Q: What does DFT (PBEsol) give for V_Se⁰ (site 1 of 4) in Zn₂SSe (space group Cm, No. 8) (supercell size: 32 atoms, reference: pure elements) (remark: doubtful: it relaxed to a cell whose proportions differ from the given one's by over 8%)?
A: The formation energy is 3.2 eV.

Q: What does hybrid DFT (HSE06) give for In_Au⁰ in Sn₆InCu₃Au₂ (space group R3̄, No. 148) (supercell size: 24 atoms, reference: pure elements) (remark: doubtful: it includes the strain energy of another functional's geometry)?
A: The formation energy is 0.7 eV.